First-principles data

Ca3Al2N4 in C2/c, interstitial Al by r²SCAN with HSE06 band edges -> unpaired electrons (charge +3) 0.00, unpaired electrons (charge +1) 0.00, unpaired electrons (charge 0) 1, unpaired electrons (charge -1) 0.00